Computed values

## WReS4 (space group #164), at 6 GPa
DFT (LDA) results
density of states N(E) averaged over approximately E_F ± 0.4 eV: 0.412 states/eV per atom

## NbW2IrO8 (space group #65), shear strain of +2.25% between the [100] and [010] directions
DFT-PBE results
remark: doubtful
density of states N(E) averaged over approximately E_F ± 0.4 eV: 0.487 states/eV per atom